formula	space group	system	functional	lattice strain perpendicular to the (0001) planes [%]
4H-ZnS	P63mc	+3.6% biaxial strain in the (0001) plane	GGA-PBEsol	-2.165
rhombohedral KNbO3	R3m	+2% biaxial strain in the (0001) plane	r²SCAN	-0.921
HfRuI6	P-31m	-1.5% isotropic strain within the (0001) plane	HSE06+D3	0.252
Ga3B2P3Sb2	R3m	+1% isotropic strain within the (0001) plane	r²SCAN	-0.361
ScGeSbTe4	R3m	+3% isotropic strain within the (0001) plane	r²SCAN+rVV10	-2.968
BaPbBO3Br	P3	-1.2% biaxial strain in the (0001) plane	r²SCAN	1.376
RbBrF2	R-3m	-2.25% biaxial strain in the (0001) plane	r²SCAN	3.077
ZnSe	P3m1	+2% isotropic strain within the (0001) plane	r²SCAN	-1.170
Sn4Si3C	P3m1	+1.5% biaxial strain in the (0001) plane	r²SCAN	-0.521
In2Al5As4P3	R3m	+0.5% isotropic strain within the (0001) plane	r²SCAN	-0.255
BeCdZn2S4	R3m	-3% isotropic strain within the (0001) plane	r²SCAN	1.801
MgCd2S3	P3m1	+2.4% isotropic strain within the (0001) plane	GGA-PBEsol	-2.099